Calculated properties

Crystal & Space group & System & Functional & Remark & Result \\
\hline
amorphous Ga-Zn mixed oxide with a molar Ga-to-Zn ratio of 2:1 & - & Ga atom (with a share of the trapped electrons; neighbours O at 1.88 and 2.14 Å; H at 1.61 Å; nearest metal Zn at 2.46 Å; 1.19 Å from the defect) at an O vacancy with one H 2.2 Å away (charge -1; as H on metal; the missing O was bonded to 2 Ga and 1 Zn; the metals nearest to the vacant site are Ga at 1.2 Å, Zn at 1.9 Å, Ga at 2.4 Å, Ga at 2.7 Å and Zn at 3.1 Å) & r2SCAN ΔSCF & not checked against measurements; a learned potential made the glass; metals trap two of the electrons; without the cell's charged background, about 0.2 eV higher per unit of positive charge & Ga 2p core-level binding energy shift relative to the Ga average in the defect-free film -0.58 eV \\
amorphous phase of InGaZnO4 (270 K/ps quench) & - & H atom (neighbours Zn at 1.69 Å (which has 4 O), In at 1.78 Å (4 O); nearest O at 2.60 and 2.62 Å) at an O vacancy holding one H (charge 0; as H on metal; the missing O was bonded to 2 In, 1 Ga and 1 Zn; nearest metals In at 2.1 Å, Zn at 2.2 Å, In at 2.3 Å, Ga at 3.2 Å and Ga at 3.4 Å) & LAK on r2SCAN geometries & not checked against measurements; a learned potential made the glass; it may ionize in a larger cell; this form is never the stable one in HSE06 & ¹H isotropic hyperfine coupling constant 56.6 MHz; ¹H A-tensor principal value (smallest by absolute value) 54.9 MHz; intermediate-magnitude principal value of the ¹H hyperfine tensor 55.0 MHz; ¹H HFCC (largest-magnitude principal component) 60.0 MHz \\
wurtzite AlN & - & interstitial Al, total magnetization (μB): 1 for q = 0, 0 for q = -1, metastable minimum for q = -1 & hybrid DFT (HSE06) & such values missed their lab check & Franck–Condon relaxation energy in charge state 0 after a vertical transition from charge state -1 0.85 eV; Huang–Rhys factor in charge state 0, starting from the geometry of charge state -1 18; effective phonon energy ħΩ in charge state 0, along the 0/-1 configuration coordinate 41 meV; Franck–Condon relaxation energy in charge state -1 after a vertical transition from charge state 0 0.74 eV; Huang–Rhys factor in charge state -1, starting from the geometry of charge state 0 15; effective phonon energy ħΩ in charge state -1, along the 0/-1 configuration coordinate 41 meV \\
charge-compensated Tb-doped tetragonal Hf0.5Zr0.5O2 (P42/nmc) with Tb on 18.8% of cation sites and vacancies on 4.69% of O sites & - & cell and ions relaxed to zero stress, single Hf13Zr13Tb6O61 SQS cell & DFT (r2SCAN) & the same calculation in r2SCAN+rVV10 missed its lab check; the polar phase is strongly distorted; a more distorted form of the stress-free polar phase is lower; the tetragonal cell is distorted, and is tetragonal only on average; nearer to cubic than to tetragonal & energy referenced to the polar Pca21 structure -71.1 meV per formula unit \\
solid Ca(dme)(C5H5)2 & - & molecular crystal, space group Fdd2, 2 formula units per primitive cell & r2SCAN+rVV10//rev-vdW-DF2 & the same calculation in rev-vdW-DF2 missed its lab check on differences between like compounds & ΔE_sub (static, no vibrations) 143.4 kJ mol⁻¹; ΔH_sub(298 K) 137.2 kJ mol⁻¹ \\
a-InGaZnO (In:Ga:Zn = 2:1:1) & - & O atom (bonded to 2 In and 1 Ga; 3.38 Å from the defect) at an O vacancy with one H 2.6 Å away (charge -1; as H on metal; the missing O was bonded to 3 In; the metals nearest to the vacant site are In at 1.7 Å, In at 1.8 Å, In at 2.3 Å, In at 3.1 Å and Ga at 3.4 Å) & HSE06 on r2SCAN geometries & such values missed their lab check; a learned potential made the glass; it may ionize in a larger cell; metals trap two of the electrons, and in HSE06 such forms are almost never as stable as charge +1 & C_Q (e²qQ/h) of ¹⁷O 5.21 MHz \\
decomposition of adsorbed Ni(CO)3 to adsorbed Ni(CO)2 and adsorbed CO on the Ni(111) surface & - & - & harmonic transition-state theory on optB88-vdW//rev-vdW-DF2 & the same calculation in rev-vdW-DF2 missed its lab check on barriers; no saddle was found on the path & 200 °C forward rate constant, log10(k/s⁻¹) 13.0; 300 °C forward rate constant, log10(k/s⁻¹) 13.1; 400 °C forward rate constant, log10(k/s⁻¹) 13.1 \\
gaseous HfF4(NHMe2) & - & name: (dimethylamine)tetrafluorohafnium & binary-encounter-Bethe (BEB) theory on G0W0 levels//ωB97X-D3(BJ) & not checked against measurements & Maxwellian electron-impact ionization rate coefficient at Te = 2 eV 8.7e-17 m³/s; Maxwellian electron-impact ionization rate coefficient at Te = 3 eV 1.2e-15 m³/s; Maxwellian electron-impact ionization rate coefficient at Te = 5 eV 1.2e-14 m³/s; Maxwellian electron-impact ionization rate coefficient at Te = 10 eV 8.1e-14 m³/s \\
O2 interstitial in amorphous In-Zn oxide with a cation ratio of In:Zn = 1:1 & - & at a site beside a void where it rests at charge 0 as a triplet O2 molecule, with O bonded to In at 2.58 Å, and O bonded to Zn at 2.19 Å, Fermi level at the conduction band minimum, against O2 gas & DD-PBE0 & a learned potential made the glass; not checked against measurements, and a related check on crystals missed; without dispersion; one site in one model & charged-state formation energy (q = -2) 0.43 eV \\
monoclinic ZrO2 & P21/c, No. 14 & complex of a vacancy on the O sublattice and an Al-on-Zr substitution, charge +2, spin 1/2, on the O site with 3 Zr at a mean 2.09 Å, about C1 symmetry, nucleus: Zr with 7 O at 2.04 to 2.28 Å, 4.73 Å from the atom with the most spin & hybrid DFT (HSE06) & the isotropic part is numerically unsure by about 3 MHz; the isotropic part lacks core polarization & ⁹¹Zr isotropic hyperfine coupling constant -3.37 MHz \\
substitutional Cl on the O site in amorphous In-Zn-O (In:Zn = 1:3) & - & oxygen position formerly bound to three indium atoms at 2.08, 2.11 and 2.35 Å and one zinc atom at 2.15 Å & HSE06 (relaxed in HSE06) & a learned potential made the glass; not checked against measurements; one site in one model; includes a lasting rearrangement of the glass & energy of the oxygen vacancy filling reaction with half a molecule of Cl2 (defect charge 0 unfilled and +1 filled, Fermi level at the conduction band minimum, negative if favoured) -1.24 eV; energy of the oxygen vacancy filling reaction with half a molecule of Cl2 (defect charge +2 unfilled and +1 filled, Fermi level at the conduction band minimum, negative if favoured) -0.75 eV \\
gas-phase dissociative ionization e⁻ + Co(NH2)(iPr-amd) → Co(iPr-amd)⁺ + NH2 + 2 e⁻ & - & iPr-amd: N,N'-diisopropylacetamidinato & B2GP-PLYP-D3(BJ)//ωB97X-D3(BJ) & not checked against measurements & reaction threshold energy from thermochemistry at 0 K 9.46 eV \\
α-cristobalite SiO2(101) slab bearing 4.9 single silanols (≡Si-OH) per square nanometer of surface & - & band of the Si-O stretch of OH bonded to Si (mixed with the motion of the slab's own bonds; bend of OH bonded to Si; 2 modes per cell) at the reacting site before the step O-SiMe3* + ZnEt2 → O-ZnEt* + SiMe3Et (earlier: SiMe3(NMe2) binds at O-H and loses NMe2 as HNMe2), 1.6 nm² per periodic cell & r2SCAN+rVV10 & - & average interatomic distance in the bonds that stretch 1.624 angstrom; Cartesian interatomic force constant along the bond 27.3 eV/Å²; share of the assigned vibration in the band 58 % \\
surface reaction CO2_ads → CO_ads + O_ads on Rh(111) with 9.9 × 10¹⁴ cm⁻² of preadsorbed O & - & slab cell with a surface area of 1.01 nm² & harmonic transition-state theory on rev-vdW-DF2 & this method missed its lab check on clean surfaces' barriers; the layer rearranges into a higher form than its reference, and a lower one may exist; the search may have missed a lower arrangement of the layer & log10 of the backward rate constant in site⁻¹ s⁻¹ at 300 °C and unit coverages 3.0 \\
the aqueous cleavage of the B-O bond of B(OH)F-OSi(OH)3 (a cluster model of borosilicate glass) by HF2⁻ with NH4⁺ & - & 3 further explicit waters, etchant at 1 mol/L, its parts already together, an alternative to the lowest path found, associative path & ωB97M-V/C-PCM//B3LYP-D4 & this method missed its lab check & ΔG‡(25 °C, largest rise from reactants or any earlier minimum) 48.5 kJ mol⁻¹ \\
antiparallel bilayer of GaSe-type AlS on GaS in AbbA BaaB stacking & - & stacking sequence read from the bottom up, capital letters denote anions, lattice-matched by strain & HSE06 on r2SCAN+rVV10 geometries & not checked against measurements & computed electronic band gap 2.59 eV \\